Computed values

scandium(II) oxide (ScO) [Pmmn, orthorhombic] | DFT (r2SCAN) | theoretical density 3.52 g/cm^3 | formation energy ΔE_cp relative to the most competing phases 76 meV per atom | energy of cohesion 6.57 eV atom⁻¹ | total density of states (TDOS) at E_F 0.21 per eV per atom
TaNbC2 [P6_3/mmc, hexagonal] | DFT (r2SCAN) | volume per atom 11.2 Å³ per atom
palladium(II) selenate (PdSeO4) [C2/c, monoclinic] | optB86b-vdW | total magnetic moment per atom 0.00 Bohr magnetons per atom
Mg3HgTe4 [P-43m, cubic] | DFT (r2SCAN) | minimum swap energy ΔE_swap over pairs of unlike atoms -0.02 eV
TaBe [Cmcm], (130) surface | DFT (r2SCAN) | work function Φ 4.74 eV
Hf5BN4 [I4/m] | RPBE | H adsorption energy (RPBE) -0.08 eV | S adsorption energy (RPBE) -1.78 eV | difference in energy of adsorption (H minus S) at the GGA-RPBE level 1.70 eV
YAlGeO5 (021) [Pbam, orthorhombic] | DFT (r2SCAN) | specific surface energy 1.56 J/m2
YCu4Ag [F-43m, cubic] | DFT (r2SCAN) | total magnetic moment per atom 0.00 Bohr magnetons per atom